2,2,6,6-tetramethyl-3,5-heptanedione (enol) adsorbed on Si(100)-(2×1), with one H on each dimer atom, undissociated, 0.42 molecules/nm²
functional: RPBE-D3//r²SCAN+rVV10
remark: not checked against measurements; at best metastable, as a reacted form is lower in r2SCAN+rVV10
E_ads (negative for stable adsorption): -0.47 eV

atomic O adsorbed on amorphous Al2O3 with 7.2 F per nm², coverage 0.90 per nm²
functional: RPBE-D3//r²SCAN+rVV10
remark: not checked against measurements; one small patch, and a learned potential made the glass; the surface is metastable, as it has a lower form; a bond of the surface opens
E_ads (negative for stable adsorption): -2.07 eV
Ead referenced to 0.5 O2: 0.82 eV